Calculations on MgZn7Ga16Ge8N32 (space group I-42m, No. 121) with r2SCANh yield a magnetization M of 0.0 μB per atom.
With the study of a defect (r2SCAN, against HSE06's band edges, with one trapped carrier's self-interaction removed), we obtain for K on Ca's site in CaZnOS (space group P63mc) a defect formation energy at mid-gap under the most favorable growth conditions of 0.95 eV.
Calculations on cubic perovskite RbPaO3 with r²SCAN yield a volumetric mass density of 7.19 g/cc, an energy above the convex hull of competing phases of -161 meV per atom and an atomization energy per atom of 6.49 eV atom⁻¹.
With r²SCAN, we obtain for NaW2O6 (space group Fm-3m, No. 225) an average surface energy of the equilibrium crystal shape of 1.092 J/m2, a Wulff shape flatness of 1, a Wulff shape elongation of 1, a sphericity of the equilibrium crystal shape of 0.97 and a formation energy ΔE_f for a 5 nm crystallite of -2.229 eV atom⁻¹.
Calculations on an interstitial beryllium atom in Ta11V4 (space group P42/mnm, No. 136) with r²SCAN yield an E_bind (single Be interstitial) of -1.93 eV, a ΔV_rel(Be_i) of 10.4 Å3 and a M_tot(host cell + one Be atom) − M_tot(host cell) of 0.00 Bohr magnetons.
With r2SCAN+rVV10, we obtain for the (118) surface of Zn5TeS4 (space group I-4m2, No. 119) an E_surf of 0.7 J/m2.
Calculations on La16GeSi23O72 (space group Cm, No. 8) with HSE yield a theoretical energy band gap of 6.1 eV.
With GGA-PBEsol, we obtain for La3CuSn2 (space group Pnma, No. 62) a magnetization M of 0.0 μB per atom.
Calculations on CsTl2BS3 (space group P21/m, No. 11) with r2SCAN+rVV10 yield a formation energy E_f of the most favorable swap defect between two different elements of 0.24 eV.
With r²SCAN, we obtain for ScHf3N (space group Pmn21, No. 31) an atomic volume of 19 A^3/atom.
With r²SCAN, we obtain for the (111) surface of MnAl2Si (space group P42nm, No. 102) (no spin) (remark: may be polar) an E_surf of 1.7 J/m2.
Calculations on Sr3Au11 (space group Immm) with r2SCAN+rVV10 yield a K_0 of 93 GPa.
Calculations on the (111) surface of Sr3P4 (space group Fdd2) with r²SCAN yield an E_surf of 0.6 J/m2.
With r2SCAN+rVV10, we obtain for the (100) surface of Sn15CH64 (space group P1, No. 1) an E_surf of 0.1 J/m2.
Calculations on CaSnO3 (space group Cmcm, No. 63) (put: Y, on: Ca, density: saturated, kelvin: 300, level: hse06-edges) with py-sc-fermi, on r2SCAN's energies with HSE06's band edges yield a common logarithm of the number of conduction electrons per cubic centimetre at 300 K of 16.2, a log10 of the dissolved donor concentration in cm⁻³ of 17.6 and a depth of E_F below the CBM at 300 K of 0.15 eV.
With r²SCAN, we obtain for the (11-1) surface of ZrCd7Sb16 (space group C2, No. 5) (remark: perhaps lowered by a distortion) an E_surf of 0.3 J/m2.